{"formula": "AuSb2", "sg": "Pnnm, orthorhombic", "xc": "r²SCAN+rVV10", "permittivity at 633 nm (ε1)": -3.3, "permittivity at 633 nm (ε2)": 34}
{"formula": "CdNi", "sg": "Fd-3m, cubic", "xc": "r²SCAN", "permittivity at 633 nm (ε1)": -11, "permittivity at 633 nm (ε2)": 17}
{"formula": "AuFe2Pt", "sg": "Pmmm, orthorhombic", "xc": "r²SCAN", "permittivity at 633 nm (ε1)": -6.3, "permittivity at 633 nm (ε2)": 23}
{"formula": "PS5Y5", "sg": "C2/m, monoclinic", "xc": "r²SCAN", "permittivity at 633 nm (ε1)": 1.2, "permittivity at 633 nm (ε2)": 1.1}
{"formula": "Ta6NbW2", "sg": "C2/m", "xc": "r²SCAN", "permittivity at 633 nm (ε1)": -0.54, "permittivity at 633 nm (ε2)": 16}
{"formula": "La2ScRh4As3", "sg": "P-4m2", "xc": "r²SCAN", "permittivity at 633 nm (ε1)": 7.4, "permittivity at 633 nm (ε2)": 16}
{"formula": "Cu4SrZn9", "sg": "I4/mcm, tetragonal", "xc": "r²SCAN", "permittivity at 633 nm (ε1)": -10, "permittivity at 633 nm (ε2)": 16}
{"formula": "Ag2Al2In", "sg": "P4/mbm, tetragonal", "xc": "r²SCAN", "permittivity at 633 nm (ε1)": -26, "permittivity at 633 nm (ε2)": 30}
{"formula": "Pd2Si2Tm", "sg": "I4/mmm, tetragonal", "xc": "r²SCAN", "permittivity at 633 nm (ε1)": -5.6, "permittivity at 633 nm (ε2)": 12}
{"formula": "GeLa2N", "sg": "Cmcm, orthorhombic", "xc": "r²SCAN", "permittivity at 633 nm (ε1)": 6.0, "permittivity at 633 nm (ε2)": 11}
{"formula": "HfRhZr", "sg": "P4/nmm, tetragonal", "xc": "r²SCAN", "permittivity at 633 nm (ε1)": 3.4, "permittivity at 633 nm (ε2)": 28}
{"formula": "Au4InSc", "sg": "C2/m, monoclinic", "xc": "r²SCAN", "permittivity at 633 nm (ε1)": -5.7, "permittivity at 633 nm (ε2)": 25}
{"formula": "BiPd2Pt", "sg": "Pmma, orthorhombic", "xc": "r²SCAN", "permittivity at 633 nm (ε1)": -6.3, "permittivity at 633 nm (ε2)": 28}
{"formula": "Mn3Mo4", "sg": "P6/mmm, hexagonal", "xc": "r²SCAN", "permittivity at 633 nm (ε1)": -2.4, "permittivity at 633 nm (ε2)": 33}
{"formula": "Cu2In9La3", "sg": "Immm, orthorhombic", "xc": "r²SCAN", "permittivity at 633 nm (ε1)": -3.4, "permittivity at 633 nm (ε2)": 23}
{"formula": "Hf2NTiZn", "sg": "P4/mmm, tetragonal", "xc": "r²SCAN", "permittivity at 633 nm (ε1)": 6.7, "permittivity at 633 nm (ε2)": 20}
{"formula": "Ag5Au4Pd2", "sg": "P2/m, monoclinic", "xc": "r²SCAN", "permittivity at 633 nm (ε1)": -9.8, "permittivity at 633 nm (ε2)": 15}
{"formula": "RhRuTiZn", "sg": "P4mm, tetragonal", "xc": "r²SCAN", "permittivity at 633 nm (ε1)": 9.5, "permittivity at 633 nm (ε2)": 27}
{"formula": "BHf", "sg": "Cmcm, orthorhombic", "xc": "r²SCAN", "permittivity at 633 nm (ε1)": 5.0, "permittivity at 633 nm (ε2)": 17}
{"formula": "AlV2W3", "sg": "C2/m, monoclinic", "xc": "r²SCAN", "permittivity at 633 nm (ε1)": 1.9, "permittivity at 633 nm (ε2)": 28}
{"formula": "Ga3RhScSn2Y2", "sg": "Amm2, orthorhombic", "xc": "r²SCAN", "permittivity at 633 nm (ε1)": 9.4, "permittivity at 633 nm (ε2)": 21}
{"formula": "LaScMg2Ag4", "sg": "R-3m", "xc": "r²SCAN", "permittivity at 633 nm (ε1)": -5.2, "permittivity at 633 nm (ε2)": 13}
{"formula": "NbPt12Sn3", "sg": "P4/mmm, tetragonal", "xc": "r²SCAN", "permittivity at 633 nm (ε1)": 15, "permittivity at 633 nm (ε2)": 36}
{"formula": "V6WGe", "sg": "Pm-3", "xc": "r²SCAN", "permittivity at 633 nm (ε1)": -4.4, "permittivity at 633 nm (ε2)": 30}
{"formula": "AlBaMg3", "sg": "P21/m, monoclinic", "xc": "r²SCAN", "permittivity at 633 nm (ε1)": -9.1, "permittivity at 633 nm (ε2)": 26}
{"formula": "CaNi6Sb4", "sg": "P-6m2, hexagonal", "xc": "r²SCAN", "permittivity at 633 nm (ε1)": 0.44, "permittivity at 633 nm (ε2)": 13}
{"formula": "CoHfO6Sr2", "sg": "P4/mmm, tetragonal", "xc": "r²SCAN+U", "permittivity at 633 nm (ε1)": 5.2, "permittivity at 633 nm (ε2)": 5.1}
{"formula": "Sb3Sn", "sg": "Pmm2, orthorhombic", "xc": "r²SCAN+rVV10", "permittivity at 633 nm (ε1)": -28, "permittivity at 633 nm (ε2)": 32}
{"formula": "AlBaCaMg", "sg": "F-43m, cubic", "xc": "r²SCAN", "permittivity at 633 nm (ε1)": -3.6, "permittivity at 633 nm (ε2)": 20}
{"formula": "Au4Rh", "sg": "I4/m, tetragonal", "xc": "r²SCAN", "permittivity at 633 nm (ε1)": -7.2, "permittivity at 633 nm (ε2)": 32}
{"formula": "H6RhTh", "sg": "R-3m, rhombohedral", "xc": "r²SCAN", "permittivity at 633 nm (ε1)": 3.3, "permittivity at 633 nm (ε2)": 3.0}
{"formula": "IrMgRh14", "sg": "P4/mmm, tetragonal", "xc": "r²SCAN", "permittivity at 633 nm (ε1)": -39, "permittivity at 633 nm (ε2)": 30}